DFT results

Compound & Symmetry & System & Method & Remark & Result & lab value \\
\hline
Mg2GeO4 & I41/amd & Ru substituting for Ge, 1 in 4 & hybrid DFT (HSE06) & - & computed maximum gap around the Fermi energy 2.581 eV; computed ε(lowest unoccupied) − ε(highest occupied) 2.581 eV & Mg2GeO4 (spinel, Fd-3m): optical gap 5.1 eV (film, spectroscopic ellipsometry) \\
Cd$_{2}$SeTe & Cm & Al-on-Cd substitution (Al$_\text{Cd}$) (site 3 of 4), 1 in every 16 substituted & hybrid DFT (HSE06) & - & computed maximum gap around the Fermi energy 1.111 eV; computed ε(lowest unoccupied) − ε(highest occupied) 0.000 eV & - \\
LiSeAsS & Pm & - & HSEsol & - & computed maximum gap around the Fermi energy 0.522 eV; computed ε(lowest unoccupied) − ε(highest occupied) 0.522 eV & - \\
Ag$_{2}$CdSnS$_{4}$ & Pm & Br-on-S substitution (Br$_\text{S}$) (site 2 of 4), 1 in every 16 substituted & hybrid DFT (HSE06) & - & computed maximum gap around the Fermi energy 1.603 eV; computed ε(lowest unoccupied) − ε(highest occupied) 0.000 eV & - \\
B1 zinc(II) oxide & - & Ta-on-Zn substitution (Ta$_\text{Zn}$), 1 in every 27 substituted & SCAN+rVV10 & - & computed maximum gap around the Fermi energy 1.313 eV; computed ε(lowest unoccupied) − ε(highest occupied) 0.000 eV & undoped ZnO (phase not stated): band gap 3.2 eV (near room temperature) \\
enargite-type copper thiophosphate & - & I-on-S substitution (I$_\text{S}$) (site 2 of 3), 1 in every 16 substituted & DFT-PBEsol & doubtful: the moment doesn't fit the electron count, so bands are partly filled on this k-mesh & computed maximum gap around the Fermi energy 0.295 eV; computed ε(lowest unoccupied) − ε(highest occupied) 0.000 eV & - \\
Ga$_{2}$Al$_{2}$TeSe$_{3}$ & P3m1 & neutral missing Se atom (v$_\text{Se}$) (site 2 of 6), 48 atoms/cell & SCAN0 & - & computed maximum gap around the Fermi energy 1.540 eV; computed ε(lowest unoccupied) − ε(highest occupied) 1.540 eV & - \\
Sr4HfCoO8 & Cmmm & - & HISS & - & computed maximum gap around the Fermi energy 3.461 eV; computed ε(lowest unoccupied) − ε(highest occupied) 3.461 eV; maximum atom-resolved spin moment 1.087 μB & - \\
SrAg$_{2}$S$_{2}$ & P$\bar{3}$m1 & Pb-on-Sr substitution (Pb$_\text{Sr}$), 1 in every 9 substituted & hybrid DFT (HSE06) & - & computed maximum gap around the Fermi energy 2.072 eV; computed ε(lowest unoccupied) − ε(highest occupied) 2.072 eV & - \\
sodium hexafluoroscandate (Na$_{3}$ScF$_{6}$) & P2$_{1}$/c & Cd-on-Sc substitution (Cd$_\text{Sc}$), 1 in every 4 substituted & hybrid DFT (HSE06) & - & computed maximum gap around the Fermi energy 6.956 eV; computed ε(lowest unoccupied) − ε(highest occupied) 0.567 eV; net spin magnetization integrated over the cell 1 μB; maximum atom-resolved spin moment 0.250 μB & - \\
BeZn$_{7}$Te$_{8}$ & Amm2 & - & DFT (LDA) & - & computed maximum gap around the Fermi energy 1.284 eV; computed ε(lowest unoccupied) − ε(highest occupied) 1.284 eV & - \\
CuInW$_{2}$O$_{8}$ & P2 & - & DD-r2SCANH & - & computed maximum gap around the Fermi energy 1.602 eV; computed ε(lowest unoccupied) − ε(highest occupied) 1.602 eV & - \\
SrScCuTe3 & Cmcm & - & hybrid DFT (HSE06) & - & computed maximum gap around the Fermi energy 0.957 eV; computed ε(lowest unoccupied) − ε(highest occupied) 0.957 eV & - \\
In$_{5}$Al$_{3}$Sb$_{8}$ & Pm & neutral missing In atom (v$_\text{In}$) (site 4 of 5), 32 atoms/cell & DFT-PBEsol & - & computed maximum gap around the Fermi energy 0.206 eV; computed ε(lowest unoccupied) − ε(highest occupied) 0.000 eV & - \\
MgB$_{2}$C$_{2}$ & Pnnm & neutral C self-interstitial (C$_\text{i}$), 60 atoms/cell & DFT (LDA) & doubtful: the moment doesn't fit the electron count, so bands are partly filled on this k-mesh & computed maximum gap around the Fermi energy 1.004 eV; computed ε(lowest unoccupied) − ε(highest occupied) 0.000 eV & - \\
Mg$_{2}$GaSbN$_{4}$ & Pmn2$_{1}$ & Au-on-Mg substitution (Au$_\text{Mg}$), 1 in every 8 substituted & TPSSh & doubtful & computed maximum gap around the Fermi energy 0.885 eV & - \\